Calculated properties

CaZnO2 [P3121], (10-10) surface, 11.0 Å film by r2SCAN+D3(BJ) → electron affinity 2.18 eV
PbCdI4 [C2/m], sheet, 1 layer by HSE06+D3 → electron affinity 3.51 eV
Ba1 Fe1 I1 O6 (11-20) [P312], 5.2 Å film by hybrid DFT (HSE06) (remark: not the ground state; doubtful: the cell isn't fully relaxed) → electron affinity 4.55 eV
ScOBr (scandium oxybromide), neutral scandium-on-bromine antisite defect in a sheet, 24-atom cell by HSE12 (remark: doubtful) → electron affinity 2.45 eV
Ga1 In3 S1 Se3, neutral sulfur-on-indium antisite defect (next to 1 Ga and 3 Se) in a sheet, 32-atom cell by DFT (r2SCAN) (remark: doubtful) → electron affinity 5.55 eV
Al2 B1 Ga1 N4 (100) [I-4], 10.6 Å film by hybrid DFT (HSE06) (remark: doubtful: a missing or small moment may come from starting with too little spin, or none) → electron affinity 5.73 eV
cesium strontium bismuth bromide CsSrBiBr6 [P312], (11-20)-oriented surface, 7.6 Å film by HISS → electron affinity 2.59 eV
calcium manganese bromide Ca2MnBr6 [C2/m], nanosheet, 2 layers by DFT (LDA) → electron affinity 4.55 eV
mercury zinc sulfide Hg2ZnS3 [Cmc21], (010)-oriented surface, 10.5 Å film by rMS-RPBEl → electron affinity 4.43 eV
Rb4SSe [R-3m], (11-20) surface, 5.5 Å film by PBEsol+D3 → electron affinity 1.59 eV
Hg3 S2 Te1 (010) [Cc], 13.0 Å film by DFT (r2SCAN) → electron affinity 4.83 eV
Al3 Ga1 P2 Sb2 (010) [Cm], 10.3 Å film by DFT (r2SCAN) → electron affinity 4.31 eV